Calculated properties

Formula  Symmetry  Case  Method  Remark  Change in the rigid work of separation per H atom (from the pure crystal's) [eV]  Peak traction (in rigid separation) [GPa]  Relative change in the peak traction (from the pure crystal's) [%]
Rh  Fm-3m  cleavage through a sheet of interstitial H in the (111) plane, 15.99 H per nm² or 1 per primitive cell of the plane, neutral cell, cut between atomic planes 2.19 Å apart  r²SCAN  not checked against measurements  -0.59  25.3  -26.4